{"compound": "strontium gallium silicide SrGa2Si2", "space_group": "P-3m1", "method": "r2SCAN", "interband part of Im ε(ω) at a photon energy of 3 eV": 24, "interband part of Im ε(ω) at a photon energy of 5 eV": 9.7}